First-principles data

At the r2SCAN+rVV10 level, K₄InCl₅ [C2/m, No. 12] shows an occupied Cl 3p band center relative to the valence band maximum of -2.18 eV.
At the r2SCAN level, Ba₃AgAu [P1̄, No. 2] shows a formation enthalpy of -0.42 eV/atom.
According to r2SCAN+U, Ba2Ta3WO12 [R-3m] has a maximum spin moment within an atomic sphere of 0.46 μB.
According to r2SCAN, Sc₆Ag₅In [Cmmm, No. 65] has an imaginary dielectric function ε_2 (interband only) at 0.5 eV of 65, an imaginary dielectric function ε_2 (interband only) at 0.75 eV of 19, an imaginary dielectric function ε_2 (interband only) at 1 eV of 11, an imaginary dielectric function ε_2 (interband only) at 1.25 eV of 11, an imaginary dielectric function ε_2 (interband only) at 1.5 eV of 11 and an imaginary dielectric function ε_2 (interband only) at 2 eV of 9.0.
At the r2SCAN+U level, Fe2(PO4)Cl [C2/c] shows a single-crystal elastic constant C44 of 34.4 GPa, a single-crystal elastic constant C55 of 35.9 GPa, a single-crystal elastic constant C66 of 19.8 GPa, a single-crystal elastic constant C15 of -3.0 GPa, a single-crystal elastic constant C25 of -18.0 GPa and a single-crystal elastic constant C35 of -6.2 GPa.
At the r2SCAN level, LaY₂ScO [P4/mmm, No. 123] shows a perceptual lightness L* of 79, a CIE 1976 a* coordinate of 0.00, a CIELAB b* of 1 and a metric chroma C*_ab of 1.
According to r2SCAN, Pt₇SnP₂ [I4/mmm, No. 139] has a width of the photon-energy range with hyperbolic dispersion of 0.00 eV and a mean imaginary part of the interband dielectric function from 800 to 2500 nm of 43.
At the r2SCAN+U level, AgCuF₃ [C2/c, No. 15] shows a silver electric field gradient (V_zz) of -3.73 ×10²¹ V/m², an Ag quadrupolar asymmetry parameter η_Q of 0.66, a copper electric field gradient (V_zz) of -22.3 ×10²¹ V/m², a Cu quadrupolar asymmetry parameter η_Q of 0.58, a magnitude of the Cu quadrupole coupling constant of 119 MHz and a highest Cu NQR frequency of 62.5 MHz.
According to r2SCAN, Zn₂HfF₈ [C2/m, No. 12] has a linear pressure coefficient of E_g of 32.1 meV/GPa, a computed hydrostatic deformation potential of the gap (dE_g/dlnV) of -2.16 eV, a computed change in the smallest direct energy gap per unit volumetric strain of -1.46 eV and a B of 67.5 GPa.
According to r2SCAN, MgNiGe3 [Cmmm] has a minimum Ni–Ge interatomic distance of 2.27 Å and a minimum Mg–Ni interatomic distance of 3.02 Å.
According to r2SCAN, Heusler Co₂FeSi has an unscreened intraband plasma energy of 6.31 eV, an energy of the lowest plasmon mode of 1.31 eV, a width of the transparent region above the plasmon frequency of 0.08 eV, a fraction of incident sunlight absorbed by an opaque specimen of 42 %, a visible light transmittance of a 10 nm film of 12 % and a mean imaginary part of the interband dielectric function from 800 to 2500 nm of 0.78.
According to r2SCAN, Pd8SnP2 [C2/m] has a R(450 nm) of 48 %, a R(550 nm) of 54 %, a R(633 nm) of 56 % and a R(650 nm) of 56 %.
At the r2SCAN level, Nd₃WO₆(BO₃) [P6₃, No. 173] shows a modulus of rigidity of 60.2 GPa, a Young's modulus of 157 GPa, a Poisson coefficient of 0.30, a density of 7.05 g cm⁻³, a B of 134 GPa and a universal elastic anisotropy index of 0.02.
At the r2SCAN level, Ti₃RuTe₆ [R3̄, No. 148] shows a per-atom electron population of the occupied Ti(3d) states of 2.9, a mean energy of the filled titanium 3d states measured from the Fermi level of -2.30 eV, a per-atom electron population of the occupied Ru(4d) states of 7.5, a mean energy of the filled ruthenium 4d states measured from the Fermi level of -2.51 eV, a per-atom electron population of the occupied Te(5s) states of 1.8 and a mean energy of the filled tellurium 5s states measured from the Fermi level of -11.85 eV.
According to r2SCAN+rVV10, SbAs₂Se₆ [C2/c, No. 15] has an average net Bader charge per Sb atom of 1.03 e, an average net Bader charge per As atom of 0.57 e and an average net Bader charge per Se atom of -0.36 e.
According to r2SCAN, Ba₂InSi [Amm2, No. 38] has a formation enthalpy of -0.51 eV/atom.
According to r2SCAN+rVV10, C14H13N5O2S [P-1] has a hole eff. mass (15° from c) of 24 m_e and a hole effective mass at 21° from the normal to the ac plane of 47 m_e.
According to r2SCAN+rVV10, C₄H₁₈Cl₆Hg₃N₂O₂S₂ [P1̄, No. 2] has an average net Bader charge per N atom of -1.14 e, an average net Bader charge per H atom of 0.34 e, an average net Bader charge per Hg atom of 0.79 e, an average net Bader charge per C atom of 0.10 e, an average net Bader charge per O atom of -1.24 e and an average net Bader charge per S atom of -0.18 e.
At the r2SCAN level, NaBa3Gd3Si6O20 [Ama2] shows a sodium electric field gradient (V_zz) of -0.74 ×10²¹ V/m², a Na quadrupolar asymmetry parameter η_Q of 0.51, a magnitude of the Na quadrupole coupling constant of 1.86 MHz and a highest Na NQR frequency of 0.969 MHz.
According to r2SCAN+rVV10, BaSrMnSe₃ [Pnma, No. 62] has an electron effective mass m_n* (density of states) of 0.69 m_e, an electron effective density of states (Nc) at 300 K of 1.4e+19 cm^-3, an energy separation to the next conduction band of the same spin of 0.05 eV, a valence-band hole effective mass of 2.6 m_e, a m*_DOS,h of 2.4 m_e and a valence-band effective DOS at 300 K of 9.4e+19 cm^-3.
At the r2SCAN level, Na₂Rh₂GeO₆ [C2/m, No. 12] shows a computed minimum direct energy gap of 2.29 eV.
At the r2SCAN level, Y₂MgPd₄Ga₃ [P4̄m2, No. 115] shows a wavelength of the reflectance dip of 450 nm and a R at the reflectance dip of 36 %.
According to r2SCAN, PdPt₄Cu₄ [I4/mmm, No. 139] has an absorption cross section per unit volume of a small sphere in water from 400 to 700 nm of 17 μm²/μm³ and an absorption cross section per unit volume of a small sphere in water from 700 to 1350 nm of 3.2 μm²/μm³.
According to r2SCAN, In₈GaSn₅ [I4̄, No. 82] has a Drude plasma energy ħΩ_p of 4.88 eV, an rms band velocity at the Fermi level of 7.00 ×10⁵ m/s, a ρλ of 15.3 ×10⁻¹⁶ Ω m², a plasma frequency along the direction where it is lowest of 4.60 eV, an ω_p,max of 5.40 eV and a ρλ along the most favorable axis of 13.6 ×10⁻¹⁶ Ω m².
At the r2SCAN level, Pd8In2Sn [Immm] shows a mean imaginary part of the interband dielectric function from 800 to 2500 nm of 27.
At the r2SCAN level, orthorhombic AgNO₃ shows a splitting of the top two valence bands of 0.10 eV.
According to r2SCAN+rVV10, C₁₀H₁₆N₂O₄ [P2₁, No. 4] has a bulk modulus K of 12 GPa.
According to r2SCAN+rVV10, Cu2SiTe4 [P-42m] has a cell volume per atom of 27.1 Å^3/atom.
At the r2SCAN+rVV10 level, C₃H₅N₅O₃Zn [Cc, No. 9] shows a minimum N–H interatomic distance of 1.02 Å, a minimum C–O interatomic distance of 1.23 Å, a minimum C–N interatomic distance of 1.36 Å and a minimum Zn–N interatomic distance of 1.97 Å.
According to r2SCAN, Y₂Ru₅B₄ [Fmmm, No. 69] has an imaginary dielectric function ε_2 (interband only) at 3 eV of 13 and an imaginary dielectric function ε_2 (interband only) at 5 eV of 8.2.
According to r2SCAN shifted to the HSE06 gap, Pb₂PtPuO₆ [C2/m, No. 12] has a 589 nm index of refraction with vibration direction approximately normal to (100) of 2.91, an index of refraction along b at a wavelength of 589 nm of 3.04 and a refractive index (589 nm, 6° from c) of 3.55.
At the r2SCAN level, Sr2TiS8O28 [P21/c] shows a formation enthalpy of -1.78 eV/atom.